First-principles data

With vdW-DF2, we obtain for orthorhombic CuFeCoSnGe in Pmma (remark: doubtful: the cell and its end members may not have kept one structure) an energy of mixing from CuFeCoGe2 and CuFeCoSn2 in the Pmma structure of 7.215 meV/atom.